Task: estimate the HSE06 result for self-trapped holes (a peroxide at charge +2) in amorphous In-Ga-Zn oxide (In:Ga:Zn = 2:1:3) (n-type limit (EF at the CBM), versus the ideal film) (remark: a learned potential made the glass; not checked against measurements, and a related check on crystals missed).
Answer: site-to-site standard deviation of the formation energy with EF at the valence band maximum, q = +2 0.36 eV